compound  case  functional  remark  result
Ru(0001), with a quarter layer of O in hcp hollows (2×2)  surface O atom (bonded to 3 Ru, and to Si of the adsorbate; 0.1 Å above the adsorbate-free surface's top heavy atom) beside intact adsorbed SiH2I2, coverage 0.99 per nm²  PBEsol ΔSCF on r2SCAN+rVV10 geometries  its lab check passed, but had no case like this; at best metastable, as a reacted form is lower  BE(O 1s) relative to the Fermi edge with single-line experimental calibration 531.06 eV
bare C54-TiSi2(001)  O atom (bonded to C, and to Si and Ti of the surface) of intact adsorbed HCOOH, coverage 0.64 per nm²  PBEsol ΔSCF on r2SCAN+rVV10 geometries  its lab check passed, but had no case like this; the thin slab distorts; the surface is metastable, as it has a lower form  BE(O 1s) relative to the Fermi edge with single-line experimental calibration 532.26 eV
bare NiSi(010), in the setting Pnma, whose b is the shortest axis  O atom (bonded to 2 Si and Ni of the surface) of reacted O3 (split into O (on Si) and 2 × O (on Ni and Si)), coverage 0.89 per nm²  RPBE ΔSCF on r2SCAN+rVV10 geometries  its lab check passed, but had no case like this; the thin slab distorts; the surface is metastable, as it has a lower form; other products may be lower  BE(O 1s) relative to the Fermi edge with single-line experimental calibration 531.02 eV
(101) surface of α-cristobalite SiO2 with a single-silanol density of 4.9 nm⁻²  surface O atom (bonded to H and Si, and to La of the adsorbate; 0.1 Å above the adsorbate-free surface's top heavy atom) beside intact adsorbed La(iPrCp)3, adsorbate coverage of 0.61 per nm²  r2SCAN ΔSCF on r2SCAN+rVV10 geometries  its lab check passed, but had no case like this  oxygen 1s ionisation energy referred to the adsorbate-free surface's vacuum level after calibration against a single measured line 538.63 eV; O 1s binding energy shift relative to the substrate peak 0.66 eV; O 1s BE shift from the substrate line (initial-state part only) 0.69 eV; relaxation contribution to the O 1s chemical shift with respect to the substrate peak -0.03 eV
hydroxylated (1-102) surface of α-Al2O3 with OH coverages of 4.1 nm⁻² (terminal) and 4.1 nm⁻² (bridging)  surface O atom (bonded to 4 Al; 3.5 Å below the surface's top heavy atom; O-Al 1.85 to 1.97 Å; one of 5 alike)  HSE06 ΔSCF on r2SCAN+rVV10 geometries  -  O 1s core ionization energy (vacuum-level reference, calibrated using one measured peak) 536.07 eV; O 1s binding energy shift relative to the substrate peak 0.31 eV
hydroxylated wurtzite ZnO(0001), with 5.6 bridging OH per nm²  O atom (in C2H5O3Zn; bonded to H and O; accepting an H bond from O, donating an H bond to O) of the adsorbed product of the step O-ZnEt* + O3 → O-Zn(CH2CH2-OOOH)* (earlier: ZnEt2 binds at O-H and loses Et as C2H6), coverage 0.92 per nm²  HSE06 ΔSCF on r2SCAN+rVV10 geometries  its lab check passed, but had no case like this; the slab has an unscreened polarization field; the slab's own field lowers the top's lines by roughly 0.2 eV against the substrate's; the product may have lower forms; less sure, as electrons probably drifted into a level that the hole pulls down  oxygen 1s ionisation energy referred to the adsorbate-free surface's vacuum level after calibration against a single measured line 536.12 eV; O 1s binding energy shift relative to the substrate peak 3.00 eV
bare (110) face of RuAl  O atom (bonded to 2 H, and to Ru of the surface) of intact adsorbed H2O, adsorbate coverage of 1.00 per nm²  RPBE ΔSCF on r2SCAN+rVV10 geometries  its lab check passed, but had no case like this  BE(O 1s) relative to the Fermi edge with single-line experimental calibration 533.46 eV
(001)-oriented monoclinic HfO2 after surface hydroxylation (7.6 × 10¹⁴ OH/cm² in bridging sites)  surface O atom (bonded to 2 Hf, and to Hf of the adsorbate; 0.1 Å below the adsorbate-free surface's top heavy atom) beside reacted Hf(NMe2)4 (turned into C8H25HfN4 (with H from the slab, on Hf and O)), adsorbate coverage of 0.95 per nm²  HSE06 ΔSCF on r2SCAN+rVV10 geometries  its lab check passed, but had no case like this; other products may be lower  oxygen 1s ionisation energy referred to the adsorbate-free surface's vacuum level after calibration against a single measured line 535.10 eV; O 1s binding energy shift relative to the substrate peak -0.21 eV
monoclinic HfO2(010) between Pt(111) electrodes  O atom (bonded to 3 Hf at 2.04 to 2.08 Å; 3.8 Å into the monoclinic HfO2(010) from the electrode's outer plane) in a stack  LAK ΔSCF on r2SCAN geometries  atoms' shifts narrowly missed their lab check; one small model of the interface; the oxide's binding energies are probably too high  O 1s XPS peak position in binding energy (EF = 0, calibrated to one measured peak) 529.87 eV
gaseous triethoxyphosphine (P(OEt)3)  O atom (bonded to C and P; one of 3 alike), gas phase, single molecule  HSE06 ΔSCF on r2SCAN+rVV10 geometries  -  O 1s core ionization energy (vacuum-level reference, calibrated using one measured peak) 537.71 eV; ΔBE(O 1s) vs. gas-phase H2O (reference O bonded to 2 H) -2.19 eV
bare NiAl(110)  O atom (bonded to 2 Al and Ni of the surface; one of 3 alike) of reacted O3 (split into 3 × O (on Al and Ni)), coverage 1.08 per nm²  r2SCAN ΔSCF on r2SCAN+rVV10 geometries  its lab check passed, but had no case like this; other products may be lower  BE(O 1s) relative to the Fermi edge with single-line experimental calibration 529.57 eV
OH-terminated amorphous InGaZnO4 (6.9 OH nm⁻²)  surface O atom (bonded to 2 Zn, and to Si of the adsorbate; accepting an H bond from O; 0.8 Å below the adsorbate-free surface's top heavy atom) beside intact adsorbed SiF4, adsorbate coverage of 0.86 per nm²  PBEsol ΔSCF on r2SCAN+rVV10 geometries  its lab check passed, but had no case like this; one small patch, and a learned potential made the glass; the surface is metastable, as it has a lower form; a bond of the surface opens  oxygen 1s ionisation energy referred to the adsorbate-free surface's vacuum level after calibration against a single measured line 536.31 eV; O 1s binding energy shift relative to the substrate peak 1.67 eV
fluorinated rutile GeO2(110) surface (5.6 terminal F/nm², 5.6 bridging F/nm²)  surface O atom (bonded to 3 Ge; 3.1 Å below the surface's top heavy atom; one of 6 alike)  PBEsol ΔSCF on r2SCAN+rVV10 geometries  its lab check passed, but had no case like this  O 1s core ionization energy (vacuum-level reference, calibrated using one measured peak) 539.60 eV; O 1s binding energy shift relative to the substrate peak 0.41 eV
(001)-oriented monoclinic ZrO2 after surface hydroxylation (7.5 × 10¹⁴ OH/cm² in bridging sites)  O atom (in ClMoO2; bonded to Mo) of the adsorbed product of the step O-H* + MoO2Cl2 → O-MoO2Cl* + HCl, adsorbate coverage of 0.93 per nm²  HSE06 ΔSCF on r2SCAN+rVV10 geometries  its lab check passed, but had no case like this; the product may have lower forms  oxygen 1s ionisation energy referred to the adsorbate-free surface's vacuum level after calibration against a single measured line 535.72 eV; O 1s binding energy shift relative to the substrate peak 0.68 eV
GaAs(110) with coadsorbed OH and H, one on each first-layer Ga and As atom, respectively  surface O atom (bonded to Ga, and to Mo of the adsorbate; 0.1 Å below the adsorbate-free surface's top heavy atom) beside the adsorbed product of the step O-H* + MoO2Cl2 → O-MoO2Cl* + HCl, adsorbate coverage of 0.74 per nm²  PBEsol ΔSCF on r2SCAN+rVV10 geometries  its lab check passed, but had no case like this; the surface is metastable, as it has a lower form; the product may have lower forms  oxygen 1s ionisation energy referred to the adsorbate-free surface's vacuum level after calibration against a single measured line 536.09 eV
Si(100)-(2×1), with one Cl on each dimer atom  O atom (in C2H4O; bonded to C, and to Si of the surface) of reacted MeCHO (inserted into a surface Si-Si bond), coverage 0.85 per nm²  PBEsol ΔSCF on r2SCAN+rVV10 geometries  other products may be lower  oxygen 1s ionisation energy referred to the adsorbate-free surface's vacuum level after calibration against a single measured line 537.22 eV
bare TiN(100)  O atom (bonded to C, and to Ti of the surface) of intact adsorbed EtCOOH, coverage 0.86 per nm²  r2SCAN ΔSCF on r2SCAN+rVV10 geometries  its lab check passed, but had no case like this; at best metastable, as a reacted form is lower  BE(O 1s) relative to the Fermi edge with single-line experimental calibration 532.75 eV
uncovered (110) face of molybdenum  O atom (bonded to H and C, and to Mo of the surface) of intact adsorbed BuOH, adsorbate coverage of 0.89 per nm²  r2SCAN ΔSCF on r2SCAN+rVV10 geometries  its lab check passed, but had no case like this  BE(O 1s) relative to the Fermi edge with single-line experimental calibration 533.51 eV
In2O3(111) (bixbyite, clean surface)  surface O atom (bonded to 3 In, and to Si of the adsorbate; 0.2 Å above the adsorbate-free surface's top heavy atom) beside reacted SiMe3Cl (split into C3H9Si (on O) and Cl (on In)), adsorbate coverage of 0.56 per nm²  PBEsol ΔSCF on r2SCAN+rVV10 geometries  its lab check passed, but had no case like this; other products may be lower  oxygen 1s ionisation energy referred to the adsorbate-free surface's vacuum level after calibration against a single measured line 535.99 eV; O 1s binding energy shift relative to the substrate peak 0.89 eV
uncovered (111) face of iridium  O atom (bonded to H and C, and to Ir of the surface) of intact adsorbed iPrOH, adsorbate coverage of 0.98 per nm²  RPBE ΔSCF on r2SCAN+rVV10 geometries  -  BE(O 1s) relative to the Fermi edge with single-line experimental calibration 532.55 eV
amorphous SiO2 on β-Ga2O3(010)  mean line of the regular O atoms inside the amorphous SiO2 in a stack  HSE06 ΔSCF  one small model of the interface; includes this model's interface dipole  core-level O 1s binding energy (from the valence band maximum of β-Ga2O3, calibrated to one measured line) 528.89 eV
gaseous carbon monoxide (CO)  O atom (bonded to C), gas phase, single molecule  r2SCAN ΔSCF on r2SCAN+rVV10 geometries  -  O 1s core ionization energy (vacuum-level reference, calibrated using one measured peak) 542.65 eV; ΔBE(O 1s) vs. gas-phase H2O (reference O bonded to 2 H) 2.75 eV; initial-state O 1s chemical shift referenced to O bonded to 2 H atoms in the free H2O molecule 2.81 eV; final-state contribution to the O 1s core-level shift relative to O bonded to 2 H in gas-phase H2O -0.06 eV
uncovered (111) face of copper  O atom (in MoO2; bonded to Mo, and to Cu of the surface) of the adsorbed product of the step MoO2Cl* → MoO2* + Cl* (earlier: MoO2Cl2 dissociates at its bond to Cl), adsorbate coverage of 1.14 per nm²  RPBE ΔSCF on r2SCAN+rVV10 geometries  its lab check passed, but had no case like this; the product may have lower forms  BE(O 1s) relative to the Fermi edge with single-line experimental calibration 529.53 eV
H-terminated Si0.5Ge0.5(100)-(2×1) (one H per dimer atom)  O atom (bonded to 2 Si of the surface) of reacted MoO2Cl2 (split into Cl2HMoO (with H from the slab, on Ge) and O (on Si)), adsorbate coverage of 0.82 per nm²  r2SCAN ΔSCF on r2SCAN+rVV10 geometries  its lab check passed, but had no case like this; one random arrangement of the alloy; other products may be lower  oxygen 1s ionisation energy referred to the adsorbate-free surface's vacuum level after calibration against a single measured line 535.76 eV